First-principles data

As2 B1 Ga1 (P3m1, trigonal), substitutional Se on the As site (SeAs) (site 3 of 6), substituted fraction x = 1/24 / HSE06 / calculated E_LUMO − E_HOMO 0.000 eV
Ba4Ta2O9 (P63/m), Bi substituting for Ba (site 3 of 3), 1 in 8 / DD-RSH-CAM / calculated E_LUMO − E_HOMO 2.584 eV / net magnetic moment of the simulation cell (spin only) 1 Bohr magnetons / maximum spin magnetic moment on a single atom 0.459 Bohr magnetons
chalcopyrite CdSiAs2, substitutional Bi on the Cd site (BiCd), dopant: Bi, 25% / BLYP / calculated E_LUMO − E_HOMO 0.000 eV
TlSe-type In0.5Ga0.5Te, substitutional Y on the In site (YIn), substituted fraction x = 1/8 / r2SCAN+rVV10 / calculated E_LUMO − E_HOMO 0.000 eV
rhombohedral LiNbO3 (R3c, rhombohedral), substitutional H on the O site (HO), substituted fraction x = 1/24 / DD-r2SCANH / calculated E_LUMO − E_HOMO 0.000 eV
InSb (P3m1), Te substituting for Sb, 1 in 18 / r2SCAN / calculated E_LUMO − E_HOMO 0.000 eV
Al1 In5 P5 Sb1 (P3m1, trigonal), neutral In antisite on the P site (InP) (site 2 of 5), supercell of 48 atoms / LDA / calculated E_LUMO − E_HOMO 0.000 eV
As2 Ga5 N2 Sb1 (R3m, rhombohedral), substitutional Sn on the As site (SnAs) (site 1 of 2), substituted fraction x = 1/8 / HSE06 / calculated E_LUMO − E_HOMO 0.000 eV
Al5 As4 Ga1 P2 (P3m1, trigonal), neutral Al antisite on the P site (AlP) (next to 4 Al), supercell of 48 atoms / r2SCAN / calculated E_LUMO − E_HOMO 0.000 eV
Ag2 S4 Sn1 Zn1 (I-42m, tetragonal), substitutional Cr on the Sn site (CrSn), substituted fraction x = 1/4 / SOGGA / calculated E_LUMO − E_HOMO 0.000 eV
Al1 O6 Pb2 Ta1 (Fm-3m, cubic), neutral vacancy on the Pb sublattice (VPb), supercell of 30 atoms / CAM-B3LYP / calculated E_LUMO − E_HOMO 4.410 eV
F6 Mg1 Pb1 (R-3, rhombohedral) / GW (G0W0@HSE06) / calculated E_LUMO − E_HOMO 7.644 eV
Hf1 O3 Sr1 (Cmcm, orthorhombic), substitutional Gd on the Sr site (GdSr) (4-fold site), substituted fraction x = 1/8 / DSH / calculated E_LUMO − E_HOMO 0.000 eV
InAl5As5Sb (Cm), neutral As vacancy (site 1 of 5), 36-atom cell / LDA / calculated E_LUMO − E_HOMO 0.000 eV
Ge2 La6 Se3 Si1 (C2/m, monoclinic), neutral vacancy on the La sublattice (VLa) (next to 1 Ge, 3 Se and 2 Si), supercell of 36 atoms / PBEsol / calculated E_LUMO − E_HOMO 0.000 eV
S4 Se2 Sn3 (P3m1, trigonal), substitutional Sb on the Se site (SbSe) (site 1 of 2), dopant: Sb, 12.5% / r2SCAN+D3(BJ)-ATM (remark: doubtful: the moment doesn't fit the electron count, so bands are partly filled on this k-mesh) / calculated E_LUMO − E_HOMO 0.000 eV
Bi4 C1 N35 (P1, triclinic) / HSE06+D3(BJ) / calculated E_LUMO − E_HOMO 1.667 eV / maximum spin magnetic moment on a single atom 0.249 Bohr magnetons
As4 In7 Sb3 (R3, rhombohedral), substitutional Ge on the As site (GeAs) (site 2 of 2), substituted fraction x = 1/8 / r2SCAN / calculated E_LUMO − E_HOMO 0.000 eV
C1 Ge3 Si8 (P3m1, trigonal), substitutional Sn on the Si site (SnSi) (site 5 of 8), substituted fraction x = 1/32 / N12 / calculated E_LUMO − E_HOMO 0.000 eV
Cl2 Co3 O10 Se4 (C2/m, monoclinic), substitutional In on the Co site (InCo) (site 1 of 2), substituted fraction x = 1/6 / vdW-DF2 / calculated E_LUMO − E_HOMO 0.000 eV
TaIrCoAl (R3m), neutral H interstitial, 32-atom cell / rev-vdW-DF2 (remark: doubtful: the moment doesn't fit the electron count, so bands are partly filled on this k-mesh) / calculated E_LUMO − E_HOMO 0.000 eV
ordered Cd0.625Hg0.375Se0.75Te0.25 (P1, triclinic), substitutional As on the Te site (AsTe) (next to 2 Cd and 2 Hg), substituted fraction x = 1/4 / PBEsol / calculated E_LUMO − E_HOMO 0.000 eV
Te1 Zn1 (P6_422, hexagonal), substitutional Re on the Zn site (ReZn), substituted fraction x = 1/12 / rVV10 / calculated E_LUMO − E_HOMO 0.000 eV
Se4 Sn1 Ti1 (P-3m1, trigonal), substitutional Al on the Sn site (AlSn), substituted fraction x = 1/6 / r2SCAN+D3(BJ)+SOC / calculated E_LUMO − E_HOMO 0.000 eV